DFT results

formula	symmetry	method	remark	energy of mixing from TiTaNi2Al4 and TiTaNi2Si4 in the Pmm2 structure [meV/atom]
TiTaNi2Al2Si2	Pmm2	hybrid DFT (HSE06)	doubtful: the cell and its end members may not have kept one structure	37.24